First-principles data

| formula | symmetry | system | method | remark | result | measured |
|---|---|---|---|---|---|---|
| YAlCO | R3̄m, #166 | - | DFT-PBEsol | - | lowest ω_opt(Γ) (< 0 if imaginary) 105.7 1/cm | - |
| YTiSi | P4/nmm | - | DFT-r2SCAN | - | mean atomic volume 20.6 A^3/atom | - |
| Sc₄IrAg₃ | P4/mmm, #123 | - | DFT-HSE06 | - | ΔHf -0.52 eV per atom | - |
| β-Sn | - | - | r²SCAN+D3(BJ)-ATM | - | electronic density of states near the Fermi level (within about 0.2 eV) 0.430 states/eV per atom; mean Fermi velocity ⟨vF⟩ 13.45 10⁵ m/s; intraband plasma frequency ωp (isotropic average) 9.059 eV; ωp (basal plane) 9.322 eV; bare c-axis plasma frequency ωp,c 8.509 eV; ρ × λ (directional average) 8.808 10⁻¹⁶ Ω m² | - |
| RbCdIrI₂Br₂Cl₂ | P1, #1 | - | r²SCAN+D3(BJ)-ATM+SOC | - | ΔHf -1.12 eV per atom | - |
| LiCaRuGa₃ | R3m, #160 | - | OFR2 | - | electronic density of states near the Fermi level (within about 0.2 eV) 0.612 states/eV per atom | - |
| RhPdZnGa | P4mm, #99 | - | DFT-HSE06 | - | calculated bandgap energy 0.00 eV | - |
| BSiSbN₄ | R3, #146 | - | DD-RSH-CAM | - | calculated minimum direct band gap 5.293 eV | - |
| BaCaZn₂In₂ | P3̄m1, #164 | - | DFT-PBEsol | - | mean atomic volume 26.3 A^3/atom | - |
| Ta₂TiMoP₄ | Pmm2, #25 | - | DFT-r2SCAN | - | ΔHf -0.98 eV per atom | - |
| POBr | P4/nmm, #129 | - | SevenNet-0+D3(BJ) (machine-learned potential) | without LO-TO splitting | highest phonon wavenumber at q = 0 (without LO–TO splitting) 575 1/cm | - |
| moncheite (PtTe₂) | - | +1% strain applied along the [112̄0] axis | DFT-r2SCAN | - | lowest ω_opt(Γ) (< 0 if imaginary) 106.8 1/cm | - |
| Rb₂K₃AuO₂Te | Pmm2, #25 | - | DFT-PBEsol | - | calculated bandgap energy 1.34 eV | - |
| CdMgSSe | P3m1, #156 | - | DFT-r2SCAN | - | volumetric mass density 3.986 g/cc; average nearest-neighbor distance ⟨dNN⟩ 2.522 Å; cell parameter a 4.193 Å; unit-cell parameter c 20.34 Å; mean distance between the magnesium site and the 4 closest atoms 2.546 Å | - |
| FeCuC₅N₆O | I4mm, #107 | (001)-plane biaxial strain: +2.4%, cell clamped out of plane | DFT-HSE06 | - | total magnetic moment per atom 0.07 μB/atom | - |
| Pd₂AuInSn | P3m1, #156 | - | DFT (LDA) | - | electronic density of states near the Fermi level (within about 0.2 eV) 0.425 states/eV per atom | - |
| MgCdGe₂P₃As | P1, #1 | +4.5% strain applied along the [010] axis | DFT-r2SCAN | - | E_strained − E_unstrained 10.32 meV/atom; σ (uniaxial, tension positive) 3.337 GPa | - |
| GePb2 | P3m1 | - | DFT-HSE06 | - | electronic density of states near the Fermi level (within about 0.4 eV) 0.207 states/eV per atom | - |
| zircon-type ZrSiO₄ | - | (110) in-plane biaxial strain of +3% | r²SCAN+D3(BJ) | - | static dielectric constant ε0 13.7 | unstrained ZrSiO4 (zircon, I41/amd): static permittivity = 12 (293 K) |
| ZnAl2S4 | P-42m | on the lattice of ZnAl2Se4 | HSE06+BSE | - | refractive index at 589 nm including excitonic effects 2.442 | - |
| K₂ThGeSeS₃ | Pm, #6 | - | DFT-r2SCAN | - | mean atomic volume 27.6 A^3/atom | - |
| Sc4Nb4Sn3Ge | I4mm | - | DFT-HSE06 | - | electronic density of states near the Fermi level (within about 0.4 eV) 0.657 states/eV per atom | - |
| Na₂MnSnTe₄ | P4̄, #81 | - | DFT (LDA) | - | maximum spin magnetic moment on a single atom 3.864 μB | - |
| SnSeTe | P3̄m1, #164 | - | DFT (LDA) | - | electronic density of states near the Fermi level (within about 0.2 eV) 0.678 states/eV per atom | - |
| Ba₂CdO₃ | C2/c, #15 | - | DFT-PBEsol | - | CBM effective mass 0.40 m₀ | - |
| rhombohedral Ca3SiO5 | R3m | +1% uniaxial strain along [0001] | DFT-r2SCAN | without LO-TO splitting | highest phonon wavenumber at q = 0 (without LO–TO splitting) 963 1/cm | - |
| Rh₃Al₅ | P6̄m2, #187 | - | optB86b-vdW | - | mean atomic volume 14.8 A^3/atom | - |
| Tl₂MnSnS₄ | I4̄2m, #121 | - | DFT-r2SCAN | - | cell parameter a 7.892 Å; unit-cell parameter c 6.546 Å; volumetric mass density 5.790 g/cc; average nearest-neighbor distance ⟨dNN⟩ 2.638 Å | - |
| AlGe | Cm, #8 | - | DFT-r2SCAN | - | ΔHf 0.09 eV per atom | - |
| V₂CSn MAX phase | P6₃/mmc, #194 | - | DFT-PBEsol | - | elastic stiffness constant C33 272.1 GPa; elastic stiffness constant C44 98.66 GPa; Hill-averaged Poisson ratio 0.265; speed of sound (longitudinal, polycrystalline) 5.922 km s⁻¹; S-wave velocity of the polycrystalline material 3.350 km s⁻¹; Debye temperature (elastic) 469.9 K | - |
| Ca₂PdIn | P4/mmm, #123 | - | r²SCAN-L | - | electronic density of states near the Fermi level (within about 0.2 eV) 0.470 states/eV per atom | - |
| Ta4MoC4 | I4/m | - | DFT (LDA) | doubtful: it includes the strain energy of another functional's geometry | ΔHf -0.66 eV per atom | - |